formula & space group & theory & result \\
\hline
hexagonal BaSnGe$_{3}$O$_{9}$ & P$\bar{6}$c2, no. 188 & r2SCAN meta-GGA & Kurtz–Perry effective second-harmonic generation coefficient d$_{KP}$ 0.19 pm/V; maximum second-order NLO coefficient d for co-polarized fundamental and SH waves 0.28 pm/V; Miller's delta 0.023 pm/V \\
Zn4B6O12Se & I-43m & r2SCAN meta-GGA & Kurtz–Perry effective second-harmonic generation coefficient d$_{KP}$ 0.70 pm/V; maximum second-order NLO coefficient d for co-polarized fundamental and SH waves 0.95 pm/V; n 1.829; Miller's delta 0.054 pm/V \\
tetragonal AuAsO$_{4}$ & I$\bar{4}$, no. 82 & r2SCAN meta-GGA & Kurtz–Perry effective second-harmonic generation coefficient d$_{KP}$ 17.5 pm/V; maximum second-order NLO coefficient d for co-polarized fundamental and SH waves 23.9 pm/V; Miller's delta 0.367 pm/V \\
trigonal W$_{3}$MoSe$_{2}$S$_{6}$ & P3m1, no. 156 & r2SCAN meta-GGA & Kurtz–Perry effective second-harmonic generation coefficient d$_{KP}$ 2.44 pm/V; maximum second-order NLO coefficient d for co-polarized fundamental and SH waves 3.22 pm/V; Miller's delta 0.002 pm/V \\
orthorhombic SrAl$_{4}$O$_{7}$ & Pmn2$_{1}$, no. 31 & r2SCAN meta-GGA & Kurtz–Perry effective second-harmonic generation coefficient d$_{KP}$ 0.31 pm/V; maximum second-order NLO coefficient d for co-polarized fundamental and SH waves 0.60 pm/V; Miller's delta 0.067 pm/V \\